| Formula | Case | Theory | Remark | Result |
|---|---|---|---|---|
| gaseous MoO(NMe2)2 | name: bis(dimethylamido)oxomolybdenum | G0W0@ωB97X-D3(BJ)//ωB97X-D3(BJ) | not checked against measurements | vertical ionization energy from occupied level 13 (counted from the HOMO, degenerate levels as one) 15.8 eV; vertical ionization energy from occupied level 14 (counted from the HOMO, degenerate levels as one) 15.9 eV; vertical ionization energy from occupied level 15 (counted from the HOMO, degenerate levels as one) 16.5 eV; vertical ionization energy from occupied level 16 (counted from the HOMO, degenerate levels as one) 20.4 eV; vertical ionization energy from occupied level 17 (counted from the HOMO, degenerate levels as one) 23.2 eV; vertical ionization energy from occupied level 18 (counted from the HOMO, degenerate levels as one) 26.7 eV |
| gaseous HfI2 | name: hafnium diiodide | binary-encounter-Bethe (BEB) theory on G0W0 levels//ωB97X-D3(BJ) | not checked against measurements; spin-contaminated | total cross section for ionization by electron impact at 8 eV 0.121 Å²; total cross section for ionization by electron impact at 10 eV 0.769 Å²; total cross section for ionization by electron impact at 12 eV 2.85 Å²; total cross section for ionization by electron impact at 15 eV 6.39 Å²; total cross section for ionization by electron impact at 20 eV 10.5 Å²; total cross section for ionization by electron impact at 30 eV 14.9 Å² |